{"compound": "La4GaSn3", "space_group": "Pmm2", "method": "r²SCAN", "closest Ga–Sn contact distance [Å]": 2.84, "first-neighbor distance r(Sn–Sn) [Å]": 2.99, "closest La–Ga contact distance [Å]": 3.28, "closest La–Sn contact distance [Å]": 3.32}
{"compound": "triclinic C₁₂H₁₁BrO₄S", "space_group": "P1̄", "method": "HSE", "computed direct gap Eg^dir [eV]": 4.41, "computed energy gap including spin-orbit interaction [eV]": 4.28}
{"compound": "monoclinic NbTa₂Ti₈", "space_group": "C2/m", "method": "r²SCAN", "mean Nb spin magnetic moment including the spin polarization it induces [μ_B]": 0.65}
{"compound": "monoclinic IrMnLi₄O₆", "space_group": "C2", "method": "r2SCAN+U", "spacing between the uppermost valence band and the next one of like spin [eV]": 0.19}